First-principles data

formula & symmetry & method & energy of mixing from In3Al2P3Sb2 and Ga3Al2P3Sb2 in the R3m structure [meV/atom] \\
\hline
Al$_{4}$Ga$_{5}$InP$_{6}$Sb$_{4}$ & Cm & DFT-r2SCAN & -2.424 \\